Calculated properties

Calculations on the reaction [C4H9S]* + Mo(PhEt)2 → [C4H9S]Mo(PhEt)* + PhEt (Mo(PhEt)2 = bis(ethylbenzene)molybdenum) at a full inhibitor layer of butanethiol (bound by BuSH → C4H9S* + ½ H2; 6.1 per nm²), less one molecule per cell, on clean W(110) (A = 1.48 nm², P = 10 Pa) with transition-state theory on r²SCAN+rVV10 (remark: not checked against measurements; from a constrained structure, not a true saddle; the reference layer relaxed to a lower form; with estimated vibrations) yield a log₁₀ of the Arrhenius prefactor for the surface reaction starting from the adsorbed state, in s⁻¹, at 250 °C of 11.6 and a lg(k/s⁻¹) for the reaction starting from the adsorbed state, 250 °C of -37.8.
With transition-state theory on r²SCAN+rVV10, we obtain for the reaction Ru(EtCp)2 → C14H17Ru* + H* (by C-H scission, on the surface's metal atoms; Ru(EtCp)2 = bis(ethylcyclopentadienyl)ruthenium) at a full inhibitor layer of butanethiol (bound by BuSH → C4H9S* + ½ H2; 5.7 per nm²) on Ru(0001), with a quarter layer of O in hcp hollows (2×2) (1.76 nm² cell, gas at 10 Pa) (remark: not checked against measurements; from a constrained structure, not a true saddle; with estimated vibrations) a log₁₀ of the Arrhenius prefactor for the surface reaction starting from the adsorbed state, in s⁻¹, at 250 °C of 14.1 and a lg(k/s⁻¹) for the reaction starting from the adsorbed state, 250 °C of -39.3.
With transition-state theory on r²SCAN+rVV10, we obtain for the reaction TiBr4 → TiBr3* + Br* at a full inhibitor layer of aniline (bound by aniline → C6H6N* + ½ H2; 4.5 per nm²), less one molecule per cell, on pristine TiN(100) (A = 1.78 nm², P = 10 Pa) (remark: not checked against measurements; from a constrained structure, not a true saddle; the top may be a constrained point on the way into the layer; with estimated vibrations) a log₁₀ of the Arrhenius prefactor for the surface reaction starting from the adsorbed state, in s⁻¹, at 400 °C of 12.4 and a lg(k/s⁻¹) for the reaction starting from the adsorbed state, 400 °C of 9.0.
Calculations on the reaction Ru(tmm)(CO)3 → Ru(tmm)(CO)2* + CO (Ru(tmm)(CO)3 = tricarbonyl(trimethylenemethane)ruthenium) at a full inhibitor layer of butanethiol (bound by BuSH → C4H9S* + H*; 0.8 per nm²) on bare a-HfO2 (A = 1.19 nm², P = 10 Pa) with transition-state theory on r²SCAN+rVV10 (remark: not checked against measurements; from a constrained structure, not a true saddle; one patch of a glass that a learned potential made; with estimated vibrations) yield a log₁₀ of the Arrhenius prefactor for the surface reaction starting from the adsorbed state, in s⁻¹, at 250 °C of 12.2 and a lg(k/s⁻¹) for the reaction starting from the adsorbed state, 250 °C of -7.5.